Calculated properties

We ran LAK on r²SCAN geometries on an O atom (neighbours In at 2.09 Å (which has 4 O), In at 2.15 Å (5 O), In at 2.20 Å (4 O); 2.6 Å from the defect) at an O vacancy with one H 2.6 Å away (charge 0; as H on metal; the missing O was bonded to 3 In and 1 Zn; the metals nearest to the vacant site are In at 1.8 Å, Zn at 1.9 Å, In at 2.2 Å, In at 2.7 Å and In at 3.4 Å) in amorphous indium-zinc oxide (2:1 In:Zn) (remark: a learned potential made the glass; the structure isn't a minimum in HSE06; it may ionize in a larger cell; this form is never the stable one in HSE06) and found that its integrated s spin density within the atom's PAW sphere is 0.004 electrons and its n_p↑ − n_p↓ within the atomic PAW sphere is 0.051 electrons.

We ran DFT (r2SCAN) on a Zn atom (neighbours O at 1.90, 2.05 and 2.09 Å; nearest metal Zn at 2.65 Å; 1.9 Å from the defect) at an O vacancy holding one H (charge 0; as H on metal; the missing O was bonded to 1 Ga and 3 Zn; nearest metals Zn at 1.8 Å, Ga at 1.9 Å, Zn at 1.9 Å, Zn at 2.0 Å and Zn at 3.7 Å) in amorphous gallium-zinc oxide (1:1 Ga:Zn) (remark: a learned potential made the glass; it may ionize in a larger cell; this form is never the stable one in HSE06) and found that its integrated s spin density within the atom's PAW sphere is 0.082 electrons, its n_p↑ − n_p↓ within the atomic PAW sphere is 0.058 electrons and its d spin density integrated over the atom's PAW sphere is 0.007 electrons.

When an O atom (neighbours Zn at 1.94 Å (which has 4 O), Zn at 2.13 Å (4 O), In at 2.17 Å (4 O), In at 2.17 Å (5 O); 5.19 Å from the defect) at an O vacancy (charge +1; the missing O was bonded to 1 In, 1 Ga and 2 Zn; nearest metals Ga at 2.0 Å, In at 2.1 Å, Zn at 2.7 Å, Zn at 2.8 Å and In at 3.3 Å) in amorphous InGaZnO4 of low density (4.75 g/cm³) is calculated with DFT (r2SCAN) (remark: a learned potential made the glass; this form is never the stable one in HSE06), the integrated s spin density within the atom's PAW sphere is 0.008 electrons and the n_p↑ − n_p↓ within the atomic PAW sphere is 0.052 electrons.

We ran LAK on r²SCAN geometries on a Zn atom (neighbours O at 1.90, 2.01, 2.06 and 2.11 Å; nearest metal Ga at 2.73 Å; 2.24 Å from the defect) at an O vacancy (charge +1; the missing O was bonded to 2 Ga and 1 Zn; nearest metals Ga at 1.9 Å, Zn at 2.2 Å, Ga at 2.7 Å, Ga at 3.1 Å and Ga at 3.3 Å) in amorphous Ga-Zn oxide (Ga:Zn = 2:1) (remark: a learned potential made the glass; this form is never the stable one in HSE06) and found that its integrated s spin density within the atom's PAW sphere is 0.002 electrons, its n_p↑ − n_p↓ within the atomic PAW sphere is 0.002 electrons and its d spin density integrated over the atom's PAW sphere is 0.006 electrons.

We ran DFT (r2SCAN) on an O atom (neighbours Ga at 1.83 Å (which has 3 O), Zn at 1.99 Å (4 O), Zn at 2.20 Å (5 O), Zn at 2.21 Å (5 O); 2.95 Å from the defect) at an O vacancy with one H 3.4 Å away (charge 0; as H on metal; the missing O was bonded to 1 Ga and 3 Zn; the metals nearest to the vacant site are Ga at 1.6 Å, Zn at 1.9 Å, Zn at 2.4 Å, Zn at 2.5 Å and Zn at 3.3 Å) in amorphous gallium-zinc oxide (1:5 Ga:Zn) (remark: a learned potential made the glass; the structure isn't a minimum in HSE06; this form is never the stable one in HSE06) and found that its integrated s spin density within the atom's PAW sphere is 0.005 electrons and its n_p↑ − n_p↓ within the atomic PAW sphere is 0.067 electrons.

We ran LAK on r²SCAN geometries on an In atom (neighbours O at 2.06, 2.08, 2.15, 2.24, 2.40 and 2.56 Å; nearest metal Ga at 3.06 Å; 5.25 Å from the defect) at an O vacancy holding one H (charge 0; as H on metal; the missing O was bonded to 3 In and 1 Ga; nearest metals Ga at 2.1 Å, In at 2.5 Å, In at 2.7 Å, In at 3.2 Å and In at 3.2 Å) in amorphous indium-gallium oxide (1:1 In:Ga) (remark: a learned potential made the glass; this form is never the stable one in HSE06) and found that its integrated s spin density within the atom's PAW sphere is 0.001 electrons, its n_p↑ − n_p↓ within the atomic PAW sphere is 0.001 electrons and its d spin density integrated over the atom's PAW sphere is 0.001 electrons.

When a Zn atom (neighbours O at 1.93, 1.93 and 2.08 Å; nearest metal Zn at 2.47 Å; 2.16 Å from the defect) with the most spin in its sphere at an O vacancy holding one H (charge 0; as H on metal; the missing O was bonded to 1 In and 3 Zn; nearest metals Zn at 1.7 Å, Zn at 2.0 Å, Zn at 2.2 Å, In at 2.7 Å and Zn at 3.2 Å) in amorphous In-Zn oxide (In:Zn = 1:5) is calculated with LAK on r²SCAN geometries (remark: a learned potential made the glass), the integrated s spin density within the atom's PAW sphere is 0.077 electrons, the n_p↑ − n_p↓ within the atomic PAW sphere is 0.081 electrons and the d spin density integrated over the atom's PAW sphere is -0.009 electrons.

We ran LAK on r²SCAN geometries on an In atom (neighbours O at 2.12, 2.15, 2.16, 2.20, 2.22 and 2.26 Å; nearest metal Ga at 3.09 Å; 4.85 Å from the defect) at an O vacancy holding one H (charge 0; as H on metal; the missing O was bonded to 1 In and 2 Ga; nearest metals Ga at 1.9 Å, In at 2.2 Å, Ga at 2.3 Å, Ga at 3.1 Å and Ga at 3.5 Å) in amorphous indium-gallium oxide (1:5 In:Ga) (remark: a learned potential made the glass; this form is never the stable one in HSE06) and found that its integrated s spin density within the atom's PAW sphere is 0.003 electrons, its n_p↑ − n_p↓ within the atomic PAW sphere is 0.002 electrons and its d spin density integrated over the atom's PAW sphere is 0.001 electrons.

When a Zn atom (neighbours O at 1.88 and 1.94 Å; H at 1.66 Å; nearest metal Zn at 2.87 Å; 1.66 Å from the defect) at an O vacancy with one H 3.0 Å away (charge 0; as H on metal; the missing O was bonded to 2 In and 2 Zn; the metals nearest to the vacant site are In at 1.8 Å, Zn at 2.1 Å, Zn at 2.1 Å, Zn at 2.5 Å and Zn at 3.4 Å) in amorphous indium gallium zinc oxide with an atomic ratio of In:Ga:Zn = 2:1:3 is calculated with HSE06 on r²SCAN geometries (remark: a learned potential made the glass; the structure isn't a minimum in HSE06; this form is never the stable one in HSE06), the integrated s spin density within the atom's PAW sphere is 0.013 electrons, the n_p↑ − n_p↓ within the atomic PAW sphere is 0.027 electrons and the d spin density integrated over the atom's PAW sphere is 0.007 electrons.

When an H atom (neighbours In at 1.76 Å (which has 3 O), Zn at 2.09 Å (4 O); nearest O at 2.40 and 2.58 Å) at an O vacancy with one H 2.7 Å away (charge 0; as H on metal; the missing O was bonded to 2 In and 1 Zn; the metals nearest to the vacant site are In at 1.7 Å, Zn at 2.1 Å, In at 2.2 Å, In at 3.1 Å and Zn at 3.7 Å) in amorphous indium-zinc oxide (1:1 In:Zn) is calculated with HSE06 on r²SCAN geometries (remark: a learned potential made the glass; this form is never the stable one in HSE06), the integrated s spin density within the atom's PAW sphere is 0.060 electrons.

When an O atom (neighbours Ga at 1.86 Å (which has 4 O), Ga at 1.88 Å (3 O), Ga at 2.00 Å (5 O); 3.51 Å from the defect) at an O vacancy holding one H (charge 0; as H on metal; the missing O was bonded to 2 In and 2 Ga; nearest metals Ga at 1.8 Å, In at 2.0 Å, In at 2.3 Å, Ga at 2.5 Å and Ga at 3.7 Å) in amorphous In-Ga oxide (In:Ga = 1:2) is calculated with HSE06 on r²SCAN geometries (remark: a learned potential made the glass; it may ionize in a larger cell; this form is never the stable one in HSE06), the integrated s spin density within the atom's PAW sphere is 0.005 electrons and the n_p↑ − n_p↓ within the atomic PAW sphere is 0.049 electrons.

We ran DFT (r2SCAN) on a Ga atom (neighbours O at 1.80, 1.83 and 1.90 Å; H at 1.67 Å; nearest metal Ga at 3.15 Å; 1.67 Å from the defect) at an O vacancy holding one H (charge 0; as H on metal; the missing O was bonded to 2 Ga and 1 Zn; nearest metals Ga at 2.0 Å, Zn at 2.0 Å, Ga at 2.1 Å, Ga at 3.4 Å and Zn at 3.9 Å) in amorphous indium gallium zinc oxide with an atomic ratio of In:Ga:Zn = 1:3:2 (remark: a learned potential made the glass; this form is never the stable one in HSE06) and found that its integrated s spin density within the atom's PAW sphere is 0.007 electrons, its n_p↑ − n_p↓ within the atomic PAW sphere is 0.011 electrons and its d spin density integrated over the atom's PAW sphere is 0.003 electrons.

We ran HSE06 on r²SCAN geometries on a Zn atom (neighbours O at 1.93, 1.95, 2.02, 2.25 and 2.32 Å; nearest metal Ga at 2.99 Å; 5.19 Å from the defect) at an O vacancy holding one H (charge 0; as H on metal; the missing O was bonded to 2 Ga and 2 Zn; nearest metals Ga at 1.8 Å, Ga at 2.1 Å, Zn at 2.5 Å, Zn at 2.9 Å and Zn at 2.9 Å) in amorphous indium gallium zinc oxide with an atomic ratio of In:Ga:Zn = 1:3:6 (remark: a learned potential made the glass; this form is never the stable one in HSE06) and found that its integrated s spin density within the atom's PAW sphere is 0.003 electrons, its n_p↑ − n_p↓ within the atomic PAW sphere is 0.002 electrons and its d spin density integrated over the atom's PAW sphere is 0.001 electrons.

When a Ga atom (neighbours O at 1.80, 1.85, 1.88 and 1.93 Å; nearest metal Ga at 2.98 Å; 7.28 Å from the defect) at an O vacancy (charge +1; the missing O was bonded to 3 Ga; nearest metals Ga at 1.9 Å, Ga at 2.2 Å, Ga at 3.1 Å, Ga at 3.1 Å and Ga at 3.2 Å) in amorphous Ga₂O₃ is calculated with LAK on r²SCAN geometries (remark: a learned potential made the glass; this form is never the stable one in HSE06), the integrated s spin density within the atom's PAW sphere is 0.012 electrons, the n_p↑ − n_p↓ within the atomic PAW sphere is 0.013 electrons and the d spin density integrated over the atom's PAW sphere is 0.003 electrons.

We ran LAK on r²SCAN geometries on an H atom (neighbours Zn at 1.67 Å (which has 3 O), In at 2.14 Å (5 O); nearest O at 2.39 and 2.71 Å) at an O vacancy with one H 2.0 Å away (charge 0; as H on metal; the missing O was bonded to 3 In and 1 Zn; the metals nearest to the vacant site are In at 1.9 Å, Ga at 1.9 Å, In at 2.5 Å, In at 3.0 Å and Zn at 3.0 Å) in amorphous In-Ga-Zn oxide (In:Ga:Zn = 4:1:1) (remark: a learned potential made the glass; the structure isn't a minimum in HSE06; it may ionize in a larger cell; this form is never the stable one in HSE06) and found that its integrated s spin density within the atom's PAW sphere is 0.023 electrons.

We ran LAK on r²SCAN geometries on an In atom (neighbours O at 2.07, 2.15, 2.21 and 2.34 Å; nearest metal In at 3.02 Å; 2.2 Å from the defect) with the most spin in its sphere at an O vacancy holding one H (charge 0; as H on metal; the missing O was bonded to 1 In and 3 Zn; nearest metals Zn at 2.0 Å, Zn at 2.0 Å, In at 2.2 Å, Zn at 2.8 Å and In at 3.0 Å) in amorphous indium gallium zinc oxide with an atomic ratio of In:Ga:Zn = 3:1:1 (remark: a learned potential made the glass; it may ionize in a larger cell; this form is never the stable one in HSE06) and found that its integrated s spin density within the atom's PAW sphere is 0.077 electrons, its n_p↑ − n_p↓ within the atomic PAW sphere is 0.054 electrons and its d spin density integrated over the atom's PAW sphere is 0.004 electrons.